* Na₆MgS₄ in #186: DFT-r2SCAN electron effective mass m* 0.32 m0
* Fe₂Rh₃Ir₃ in #47: DFT-r2SCAN DOS at E_F 0.85 per eV per atom
* CaEu₂Cu₂O₆ in #15: r2SCAN+U number of electrons in occupied 2p states per O atom 5.0, occupied O 2p band centre relative to E_F -2.82 eV
* TlGdAgTe3 in Cmcm: r2SCAN+rVV10 absolute value of the nuclear quadrupole coupling constant of gadolinium 172 MHz, maximum gadolinium nuclear quadrupole resonance (NQR) frequency 90.6 MHz
* V₃Fe in #223: DFT-r2SCAN free-carrier plasma energy without interband screening 2.62 eV, lowest-energy plasmon 11.19 eV, localized surface plasmon resonance quality factor −ε_1/ε_2 at 633 nm 0.30, α_s (opaque sample) 32 %, visible transmittance T_vis at a film thickness of 10 nm 13 %, interband ε_2 averaged over 800–2500 nm 76
* MoRh5Zn4 in P4/mmm: DFT-r2SCAN resistivity × MFP, worst axis 14.9 ×10⁻¹⁶ Ω m²
* LaZn₂AlSi in #44: DFT-r2SCAN number of electrons in occupied 5d states per La atom 2.6, occupied La 5d band centre relative to E_F -2.76 eV, number of electrons in occupied 4f states per La atom 0.2, occupied La 4f band centre relative to E_F -1.92 eV, number of electrons in occupied 3d states per Zn atom 9.9, occupied Zn 3d band centre relative to E_F -7.97 eV
* Ba2PdO2F2 in I4/mmm: DFT-HSE06 computed electronic band gap 0.38 eV
* Sc₃NiIr₂Al₃ in #189: DFT-r2SCAN ħω_p 4.13 eV, RMS Fermi velocity 4.40 ×10⁵ m/s, electrical resistivity times electron MFP 13.7 ×10⁻¹⁶ Ω m², ω_p,min 2.67 eV, ħω_p (max) 6.07 eV, resistivity × MFP along the best axis 6.40 ×10⁻¹⁶ Ω m²
* Pt₆AuIn in #123: DFT-r2SCAN mean atoms-in-molecules (AIM) charge on Pt -0.21 e, mean atoms-in-molecules (AIM) charge on Au 0.06 e, mean atoms-in-molecules (AIM) charge on In 1.19 e
* AgF in I4/mmm: DFT-HSE06 computed direct gap E_g^dir 2.67 eV, computed fundamental gap including spin–orbit effects 1.03 eV, computed smallest same-k valence-to-conduction gap with SOC 2.57 eV [lab value: AgF (Fm-3m): smallest direct gap 4.63 eV (single crystal, direct transition at zone centre); AgF (phase not stated): band gap 2.8 eV (single crystal, indirect)]
* Nb₂Fe₃Si in #194: DFT-r2SCAN shear modulus G 109 GPa, modulus of elasticity 272 GPa, Poisson's ratio σ 0.25, volumetric mass density 7.89 g/cm3, bulk modulus (K) 178 GPa, universal elastic anisotropy (A_U) 0.22
* Zr₂Cu₇ in #12: DFT-r2SCAN C11 242 GPa, C12 110 GPa, C13 108 GPa, C22 245 GPa, C23 104 GPa, C33 238 GPa
* Sr₂Zn₄Sn₃Bi in #115: DFT-r2SCAN number of electrons in occupied 6s states per Bi atom 1.9, occupied Bi 6s band centre relative to E_F -11.34 eV, number of electrons in occupied 6p states per Bi atom 3.9, occupied Bi 6p band centre relative to E_F -3.38 eV
* SiSb in C2/m: r2SCAN+rVV10 electron effective mass m* 0.29 m0
* Mg₄Pt₁₅Zn in #123: DFT-r2SCAN shear modulus G 84.1 GPa, modulus of elasticity 223 GPa, Poisson's ratio σ 0.32, volumetric mass density 17 g/cm3, bulk modulus (K) 211 GPa, universal elastic anisotropy (A_U) 0.58
* Ag₂NpO₄ in #12: r2SCAN+U number of electrons in occupied 2p states per O atom 4.6, O 2p-band center vs. VBM (occupied states) -3.24 eV
* C₂₀H₃₆N₄O₄P₂S₄ in #2: r2SCAN+rVV10 mean atoms-in-molecules (AIM) basin volume for C 9.4 Å3, mean atoms-in-molecules (AIM) basin volume for H 6.4 Å3, mean atoms-in-molecules (AIM) basin volume for P 4.6 Å3, mean atoms-in-molecules (AIM) basin volume for O 14.4 Å3, mean atoms-in-molecules (AIM) basin volume for N 13.7 Å3, mean atoms-in-molecules (AIM) basin volume for S 34.6 Å3
* Zr₃NiSi₃ in #12: DFT-r2SCAN interband ε_2 averaged over 800–2500 nm 34
* CsAgWS₄ in #11: r2SCAN+rVV10 number of electrons in occupied 5p states per Cs atom 6.0, Cs 5p-band center vs. VBM (occupied states) -7.85 eV, number of electrons in occupied 4d states per Ag atom 9.7, Ag 4d-band center vs. VBM (occupied states) -3.67 eV, number of electrons in occupied 5d states per W atom 4.7, number of electrons in occupied 3p states per S atom 4.6
* Ba₄Ti₁₁O₂₆ in #1: DFT-r2SCAN number of electrons in occupied 5p states per Ba atom 5.9, Ba 5p-band center vs. VBM (occupied states) -10.18 eV, number of electrons in occupied 3d states per Ti atom 2.0, Ti 3d-band center vs. VBM (occupied states) -2.89 eV, number of electrons in occupied 2p states per O atom 4.9, O 2p-band center vs. VBM (occupied states) -2.07 eV
* La₂RhPt₃Sb₄ in #115: DFT-r2SCAN volume per atom 22.8 Å^3/atom
* Ba₂Mg₃In₄Ga in #115: DFT-r2SCAN ħω_p 4.18 eV, RMS Fermi velocity 7.05 ×10⁵ m/s, electrical resistivity times electron MFP 21.1 ×10⁻¹⁶ Ω m², ω_p,min 2.48 eV, ħω_p (max) 4.81 eV, resistivity × MFP along the best axis 16.3 ×10⁻¹⁶ Ω m²
* KLaAg₂Sb₂ in #164: r2SCAN+rVV10 ab-plane hole mass 0.12 m0, c-axis hole effective mass 2.7 m0